Computed values

HSE06+D3(BJ) run on Sc2PTe2 (R-3m), sheet, 3 layers finished: density of states within about 0.2 eV of the Fermi energy = 0.377 states/eV per atom
HSE06 run on TiIrAu (C2/m) finished: density of states within about 0.2 eV of the Fermi energy = 0.397 states/eV per atom
r2SCAN+D3(BJ)-ATM run on lanthanum monoxide (LaO) (I-43m) finished: density of states within about 0.2 eV of the Fermi energy = 0.685 states/eV per atom
r²SCAN run on HfPd2P2 (11-20) surface (P-3m1), 3.9 Å film finished: density of states within about 0.2 eV of the Fermi energy = 0.517 states/eV per atom